Computed values

Sc-substituted wurtzite AlN (25% cation-site substitution) ((0001) thin film under -1% biaxial strain, one quasirandom Al₃₆Sc₁₂N₄₈ supercell) was studied in r2SCAN+rVV10, where its average QTAIM atomic charge of Al equals 2.50 e, its average QTAIM atomic charge of Sc equals 1.88 e and its average QTAIM atomic charge of N equals -2.34 e.